Computed values

Task: estimate the WC result for VFeRu$_2$ (#225).
Answer: net magnetic moment μ 1.02 Bohr magnetons per atom

Task: estimate the GGA-PBE result for Al$_2$Y (#227).
Answer: bulk modulus 80 GPa
Experiment gives Al2Y (Fd-3m) a bulk modulus of 80 GPa.